Calculated properties

Nb replacing Ta (next to 6 Se) in monoclinic Ta2W2Se7Te (Pm) (25% Nb doping) was studied in rVV10, where its near-Fermi-level density of states (DOS, window half-width ≈ 0.4 eV) equals 0.515 states/eV per atom.

Within HSE, the (11-20) surface of Ag6Al (R-3) (11.3 Å film) is found to have a near-Fermi-level density of states (DOS, window half-width ≈ 0.2 eV) of 0.271 states/eV per atom.

A neutral Ni-site vacancy in monoclinic WPt2Ni2 (C2/m) (30-atom supercell, elemental reference states) was studied in BEEF-vdW (remark: doubtful: it includes the strain energy of another functional's geometry), where its defect formation energy equals 1.4 eV.

A neutral Mn-on-Ge antisite defect in trigonal Mn6BGe2 (P31m) (calculated in a cell of 27 atoms) was studied in r²SCAN+rVV10, where its near-Fermi-level density of states (DOS, window half-width ≈ 0.4 eV) equals 0.564 states/eV per atom, its spin polarization ratio near the Fermi energy equals -25.84 %, its net spin magnetization integrated over the cell equals 60.34 μ_B and its maximum local spin moment equals 3.735 μ_B.

Within GAM, tetragonal V10MnCuSi4 (I-42m) (remark: doubtful: the average over energy may be far from the value at the Fermi level itself, and can even change the other way) is found to have a near-Fermi-level density of states (DOS, window half-width ≈ 0.4 eV) of 0.784 states/eV per atom.

P replacing Se in B4 MgSe (1-in-24 replacement) was studied in WC, where its net spin magnetization integrated over the cell equals 1 μ_B and its maximum local spin moment equals 0.612 μ_B.

trigonal Li3AgLu4Te8 (P-3m1) was studied in LDA (remark: doubtful: it includes the strain energy of another functional's geometry), where its ΔH_mix relative to LiLuTe2 (P-3m1) and AgLuTe2 (P-3m1) equals 1.025 meV/atom.

Within PET-OMat-S (machine-learned potential), Pb replacing In (site 2 of 2) in trigonal InGa2N2As (P3m1) (1-in-8 replacement) is found to have a substitution energy of 1.8 eV.

A neutral Ir-on-Al antisite (9-fold site) in LaIr2Al3 (Cmcm) (24-atom cell, from the pure elements) was studied in GGA-PBEsol, where its defect formation energy equals 1.0 eV.

Within r²SCAN, Ca4AuSnN2 (Amm2) is found to have an E_form of -0.9 eV atom⁻¹.

chalcopyrite MgSnAs2 (I-42d) was studied in PET-OMAD-S (machine-learned potential), where its bulk modulus B equals 49 GPa.

Within PET-OMat-S (machine-learned potential), a hexagonal Rh3Pt(0001) slab (P63/mmc) (4.4 Å thick layer) is found to have a surface energy of 1.8 J m⁻².

YScN2 (Pmmm) was studied in EV93, where its computed Eg equals 0.3 eV.

Sn replacing Ta (site 2 of 2) in 6R-TaSe2 (1-in-8 replacement) was studied in rMS-RPBEl (remark: doubtful: it includes the strain energy of another functional's geometry), where its substitution energy equals 3.1 eV.

Within GGA-PBEsol, Sr substituting for Y in YRuAl11 (C2/m) (1 in 4) is found to have a near-Fermi-level density of states (DOS, window half-width ≈ 0.4 eV) of 0.406 states/eV per atom.

Within r²SCAN, a monoclinic Si2GeN4(0 1 0) slab (P21/m) (7.4 Å thick layer) is found to have an E_vac − E_VBM of 6.0 eV.

orthorhombic Ir3CoSi2 (Pmc21) was studied in SevenNet-l3i5 (machine-learned potential) (remark: without LO-TO splitting), where its highest optical phonon frequency at Γ equals 405 cm^-1.

Within PBEsol+D3(BJ), monoclinic Cu2Al2SeTe3 (C2) is found to have a computed largest Eg near the Fermi energy of 0.894 eV and a computed energy separation between the highest filled and lowest empty states of 0.894 eV.

Within HSE, an orthorhombic LiCNS(0 1 0) slab (Pnma) (9.1 Å thick layer) is found to have a mean nearest-neighbor separation of 1.501 angstrom, a slab thickness d between the centres of the outermost atoms of 8.013 angstrom and a shortest nearest-neighbor distance of 1.167 angstrom.

O replacing Cl in cubic Rb2LiLuCl6 (Fm-3m) (1-in-24 replacement) was studied in DD-r²SCANH, where its computed energy separation between the highest filled and lowest empty states equals 5.662 eV, its net spin magnetization integrated over the cell equals 1 μ_B and its maximum local spin moment equals 0.754 μ_B.

Within PBEsol+SOC, Cr replacing Cu in delafossite CuGaO2 (R-3m) (25% Cr doping) is found to have a net spin magnetization integrated over the cell of 4.982 μ_B, a maximum local spin moment of 3.841 μ_B and a largest absolute orbital contribution to an atom's magnetic moment of 0.008 μ_B.

Cu replacing Mg in tetragonal ordered Mg0.5Cd0.5S (P-4m2) (1-in-8 replacement) was studied in OFR2, where its net spin magnetization integrated over the cell equals 1 μ_B and its maximum local spin moment equals 0.402 μ_B.

Within HSE, a rhombohedral Sc4HfAl2(11-20) slab (R-3m) (9.6 Å thick layer) is found to have a work function φ of 3.6 eV.

A neutral O interstitial in triclinic Rb4CuSi2O7 (P-1) (calculated in a cell of 28 atoms) was studied in r²SCAN+D4, where its computed largest Eg near the Fermi energy equals 1.604 eV and its computed energy separation between the highest filled and lowest empty states equals 1.604 eV.